| compound | case | theory | remark | result |
|---|---|---|---|---|
| hydroxylated wurtzite ZnO(10-10) with 3.0 on-top OH, 3.0 μ-OH and 3.0 H2O per square nanometre | O atom (in C5H7O2; bonded to C, and to Zn of the surface; one of 2 alike) of reacted acetylacetone (enol) (split into C5H7O2 (on Zn) and H (on O)), coverage 0.75 per nm² | HSE06 ΔSCF on r²SCAN+rVV10 geometries | other products may be lower | O 1s binding energy (referenced to the vacuum level of the adsorbate-free surface, calibrated to one measured line) 535.97 eV; ΔBE(O 1s) vs. the substrate peak 1.02 eV |
| bare silicon (111) in the adatom and rest-atom (2×2) reconstruction | O atom (bonded to H and C, and to Si of the surface) of intact adsorbed MeOH, coverage 0.65 per nm² | r²SCAN ΔSCF on r²SCAN+rVV10 geometries | the real surface's full reconstruction is left out; less sure, as electrons probably drifted into a level that the hole pulls down | O 1s binding energy (referenced to the vacuum level of the adsorbate-free surface, calibrated to one measured line) 539.91 eV |